Computed values

LC-ωPBE-D3(BJ)/SMD//B3LYP-D4 with no outer waters gives the aqueous conversion of [In(CN)(H2O)5]²⁺ (octahedral, singlet, ligand bound by 1 C) to [In(CN)(H2O)6]²⁺ (pentagonal bipyramidal, singlet, ligand bound by 1 C) (balanced by liquid water; ligand, in any protonation state: cyanide) (remark: not checked against measurements) a standard Gibbs energy change at 25 °C of 24.6 kJ/mol.
G0W0@ωB97X-D3(BJ)//ωB97X-D3(BJ) predicts that gaseous Ir(C5Me5) (name: (pentamethylcyclopentadienyl)iridium) (remark: not checked against measurements; a ground state's spin is unsure) has a binding energy of occupied level 1 (counted from the highest, with levels of like energy grouped) of 5.8 eV, a binding energy of occupied level 2 (counted from the highest, with levels of like energy grouped) of 6.0 eV, a binding energy of occupied level 3 (counted from the highest, with levels of like energy grouped) of 6.9 eV, a binding energy of occupied level 4 (counted from the highest, with levels of like energy grouped) of 7.2 eV, a binding energy of occupied level 5 (counted from the highest, with levels of like energy grouped) of 7.5 eV and a binding energy of occupied level 6 (counted from the highest, with levels of like energy grouped) of 7.9 eV.
DFT-r2SCAN gives an H atom (neighbours Zn at 1.67 Å (which has 3 O), Zn at 1.80 Å (4 O); nearest O at 2.71 and 2.86 Å) at interstitial H (charge -1; as H on metal; nearest metals Zn at 1.7 Å, Zn at 1.8 Å, Zn at 2.9 Å, Zn at 3.0 Å and Ga at 3.1 Å) in amorphous Ga-Zn oxide (Ga:Zn = 1:5) (remark: such values missed their lab check, which had only other elements; a learned potential made the glass; usually not the lowest form at this charge) a quadrupole coupling C_Q of ²H of 0.057 MHz and a field-gradient asymmetry η of 0.27.
PBEsol on rescaled r2SCAN geometries predicts that a suspended (001)-oriented film, 2.93 nm in thickness, of tantalum arsenide TaAs [I41md] (20-atomic-layer slab, asymmetrically terminated, topmost layer Ta) (remark: not checked against measurements) has an excess energy over the bulk crystal (0 K) of 0.175 eV/atom and an excess energy per nominal surface area (0 K) of 2.39 J/m².
r2SCAN ΔSCF on r2SCAN+rVV10 geometries gives a surface Hf atom (bonded to 5 O and N, and to N of the adsorbate; 1.2 Å below the adsorbate-free surface's top heavy atom) beside intact adsorbed N2H4 on aminated monoclinic HfO2(001) (bridging NH2: 3.8 nm⁻², bridging OH: 3.8 nm⁻²) (adsorbed at an areal density of 0.95/nm²) (remark: its lab check passed, but had no case like this; the surface is metastable, as it has a lower form; its calibration, in a metal, may not carry over; less sure for a transition metal in a compound) a core-level Hf 4f7/2 binding energy (from the vacuum level of the adsorbate-free surface, calibrated to one measured line) of 20.61 eV.
rev-vdW-DF2 predicts that CH3N(CH3)CH2CH2NCH2* on Co/Si-terminated CoSi2(110) (remark: this method missed its lab check on binding energies) has a harmonic free energy of adsorption at 10 Pa (200 °C) of -0.97 eV, a harmonic free energy of adsorption at 10 Pa (300 °C) of -0.64 eV and a harmonic free energy of adsorption at 10 Pa (400 °C) of -0.31 eV.
DFT-r2SCAN gives a Zn atom (with a share of the trapped electrons; neighbours O at 1.90 and 2.09 Å; nearest metal Zn at 2.62 Å; 1.56 Å from the defect) at an O vacancy (charge 0; the missing O was bonded to 1 Ga and 3 Zn; nearest metals Zn at 1.6 Å, Zn at 1.6 Å, Zn at 1.9 Å, Ga at 2.2 Å and Ga at 3.2 Å) in amorphous Ga-Zn oxide (Ga:Zn = 1:1) (remark: a learned potential made the glass) a gain of s electrons in the atom's sphere (relative to the same atom without the defect) of 0.06.
HSE06 on r2SCAN geometries gives an In atom (neighbours O at 2.16, 2.18, 2.26, 2.29 and 2.59 Å; nearest metal Zn at 2.86 Å; 1.78 Å from the defect) with the most spin in its sphere at an O vacancy with one H 2.4 Å away (charge 0; as H on metal; the missing O was bonded to 2 In and 1 Zn; the metals nearest to the vacant site are In at 1.8 Å, Zn at 1.8 Å, In at 2.4 Å, In at 3.1 Å and Zn at 3.7 Å) in In-Zn-O in the amorphous phase (In:Zn at. ratio 1:2) (remark: a learned potential made the glass; this form is never the stable one in HSE06) a net s spin on the atom (in its PAW sphere) of 0.110 electrons, a net p spin on the atom (in its PAW sphere) of 0.072 electrons and a net d spin on the atom (in its PAW sphere) of 0.009 electrons.
binary-encounter-Bethe (BEB) theory on Hartree-Fock orbitals with an ωB97M-V threshold gives gaseous Sn(NCO)4 (name: tetrakis(isocyanato)tin) (remark: this method missed its lab check) a peak total electron-impact ionization cross section of 17.7 Å².
HSE06-D3(BJ)//r2SCAN+rVV10 with a ωB97M-V cluster correction predicts that the etch step (*NH)SiF2(CH3) + HF(g) → *NH2 + SiF3(CH3)(g) (HF breaking the last Si-N back bond) on (101) surface of α-cristobalite SiO2 with a single-silanol density of 4.9 nm⁻² (A_cell = 1.63 nm²) (remark: r2SCAN+rVV10 missed its lab check on barriers) has an activation barrier (from the adsorbed state) of 0.48 eV, a transition-state energy (relative to the separated reactants) of 0.05 eV, a reverse barrier (from the adsorbed products) of 1.03 eV and an overall barrier (largest rise from any state to a later one, desorption included) of 0.51 eV.
r2SCAN+rVV10 predicts that the band of the torsion of SH bonded to Zn (mixed with the torsion of SH2 bonded to Zn; one mode per cell) at the reacting site before the step S-H* + HfCl4 → S-HfCl3* + HCl on (110) face of zinc-blende ZnS covered with one H2S per outermost zinc atom, with one in three molecules dissociated into SH and H (1.2 nm² per periodic cell) (remark: not checked against measurements; less sure, as it couples to atoms that were held) has an infrared intensity (per cell, field normal to the surface) of 0.1 km/mol.
DFT-r2SCAN gives the rhodium silicide Rh2Si [Pnma] (Co2Si-type phase, lattice parameters b < a < c, shear deformation in the (010)[100] system with relaxation of the other stresses) a lowest phonon frequency (of the zone-centre optical modes, negative if imaginary, at 12.2% shear strain) of 2.31 THz.
PBEsol on HSE06 geometries gives the Mg_Al-Mg_Al complex in aluminum nitride AlN (charge +1, spin 3/2, about C1 symmetry, nucleus: N with 3 Al at 1.86 to 1.89 Å and 1 Mg at 2.01 Å, 3.18 Å from the atom with the most spin) (remark: not a gapped ground state in this method) an isotropic ¹⁴N hyperfine coupling a of 1.29 MHz, an axial ¹⁴N hyperfine coupling b (A∥ = a + 2b) of 2.78 MHz, a quadrupole coupling eQVzz/h of ¹⁴N of 0.94 MHz and a net spin on the atom (in its Voronoi cell) of 0.196 electrons.
HISS predicts that the v_Si-Ti_Si complex in 4H-SiC (Si(h) and Si(k) sites, total magnetization 3 μ_B (q = -1) and 2 μ_B (q = -2)) (remark: the same atoms are lower as another defect; the spin is unsure; this method missed its lab check) has a transition level above valence band (-1/-2) of 2.52 eV and a transition level below conduction band (-1/-2) of 1.16 eV.
DFT-r2SCAN predicts that an O atom (bonded to 4 In; 2.96 Å from the defect) at an O vacancy holding one H (charge +1; as H on metal; the missing O was bonded to 1 In and 2 Ga; nearest metals Ga at 1.8 Å, In at 1.9 Å, Ga at 2.8 Å, Ga at 3.3 Å and Ga at 3.4 Å) in amorphous In-Ga-Zn oxide (In:Ga:Zn = 2:3:1) (remark: not checked against measurements; a learned potential made the glass; without the cell's charged background, about 0.2 eV higher per unit of positive charge; with the core hole its sign may differ) has an initial-state O 1s binding-energy shift (relative to its element's mean in the defect-free film) of 0.14 eV and an initial-state O 1s binding-energy shift (relative to the same atom without the defect) of 0.08 eV.
DD-r2SCAN gives Ga on Mg's site next to Ga on Mg's site in MgO [Fm-3m] (in its lowest form at each charge) (remark: the pair may not be bound; not checked against measurements) a lowest principal value of the elastic dipole (positive if it expands the crystal) (charge +2, Fermi level at the valence band top) of -0.5 eV, a middle principal value of the elastic dipole (positive if it expands the crystal) (charge +2, Fermi level at the valence band top) of -0.3 eV and a highest principal value of the elastic dipole (positive if it expands the crystal) (charge +2, Fermi level at the valence band top) of 0.5 eV.
DFT-r2SCAN gives the lutetium palladium telluride Lu7Pd2Te2 [Imm2] (r2SCAN-optimized geometry with lattice parameters a < c < b) a product ρλ of resistivity and mean free path (constant mean free path, along a) of 11.9 ×10⁻¹⁶ Ω m², a product ρλ of resistivity and mean free path (constant mean free path, along b) of 138 ×10⁻¹⁶ Ω m², a product ρλ of resistivity and mean free path (constant mean free path, along c) of 78.9 ×10⁻¹⁶ Ω m² and a product ρλ of resistivity and mean free path (constant mean free path, from the conductivity's mean over directions) of 28.9 ×10⁻¹⁶ Ω m².
r2SCAN on r2SCAN+rVV10 geometries predicts that a surface N atom (bonded to 3 Ti, and to Mg of the adsorbate; level with the adsorbate-free surface's top heavy atom) beside the adsorbed product of the step N-H* + MgCp2 → N-Mg(C5H5)* + CpH on NH/TiN(111) (1 ML, bulk-continuation N sites) (adsorbed at an areal density of 1.08/nm²) (remark: an idealized termination; the product may have lower forms) has a Bader charge of N (ground state) of -1.57 e and a Bader charge of N (with the core hole, counting its charge) of -1.37 e.
r2SCAN+rVV10 predicts that a free-standing (110) film of 10 cation layers cut from zinc blende (F-43m) GaN (indexed on a 4.5 × 4.5 × 4.5 Å cell, 2×2 cell, with 6 H2O taken up on each face per 57 Å² cell) (remark: not checked against measurements; some molecules are loosely bound and turn easily; sensitive to the arrangement of H) has a magnitude of the difference between its faces' vacuum levels of 0.01 eV and a change in ionisation energy from the bare film (from the bulk band edge, mean of both faces) of -0.93 eV.
PBEsol on r2SCAN geometries gives one impact of a neutral 25 eV Ar atom on H/Si(111) with one H atop every surface Si atom (incident at 0° to the surface normal, trajectory 1.72 Å from H (height 1.5 Å above the top) and 1.72 Å from a top-level Si, 0 K slab) (remark: not checked against measurements; a longer run might end differently; one trajectory, not a mean) a lasting energy change (of the relaxed slab holding the Ar and whatever left it, at rest, over the untouched slab and the free projectile) of 5.91 eV.
r2SCAN ΔSCF on r2SCAN+rVV10 geometries predicts that a surface C atom (bonded to 3 C, and to B of the adsorbate; 0.1 Å above the adsorbate-free surface's top heavy atom) beside reacted BCl3 (split into BCl2 (on C) and Cl (on C)) on bare diamond(100), with symmetric dimers (2×1) (adsorbed at an areal density of 0.99/nm²) (remark: its lab check passed, but had no case like this; other products may be lower) has a core-level C 1s binding energy (from the vacuum level of the adsorbate-free surface, calibrated to one measured line) of 290.51 eV, a core-level C 1s binding-energy shift (relative to the substrate's own line) of -0.44 eV, an initial-state part of the C 1s shift (relative to the substrate's own line) of -0.38 eV and a final-state (screening) part of the C 1s shift (relative to the substrate's own line) of -0.06 eV.
RPBE//rev-vdW-DF2 predicts that Si2H6_ads → 2 SiH3_ads on Rh(211) (initial acac coverage 1.7 nm⁻²) (1.78 nm² cell, acac: acetylacetonate) (remark: not checked against measurements; it may split as it lands; an adsorbed state may be short-lived) has a reaction energy (each species adsorbed separately) of -2.64 eV.
a mean-field microkinetic model on r2SCAN+rVV10//rev-vdW-DF2 (worse than guessing on published processes) gives tungsten thermal ALD on W(110), precursor WBr5, second reactant HI, third reactant H2 (doses: 10 Pa for 2 s then 100 Pa for 10 s then 100 Pa for 10 s, with 5 s purges) (remark: this model missed its lab check; depends on steps whose barriers are unknown; self-limited growth) a net W growth per cycle (100 °C) of 0.21 atoms/nm², a net W growth per cycle (300 °C) of 0.16 atoms/nm² and a net W growth per cycle (400 °C) of 0.49 atoms/nm².
LDA on r2SCAN+rVV10 geometries predicts that a metal-ferroelectric-metal stack of (001)-oriented P4mm PbTiO3 and Ir(001) electrodes at zero bias (16 cation planes, TiO2/PbO terminated (bottom/top), fcc Ir electrodes strained to the film, abrupt monodomain model) (remark: not checked against measurements; carriers spilled into the film in r2SCAN+rVV10, so barriers and fields reflect a pinned band edge, not the interface; such voltages were far off in lab checks, mostly with the wrong sign) has a built-in voltage (top electron barrier minus bottom, at zero displacement field) of 0.70 V.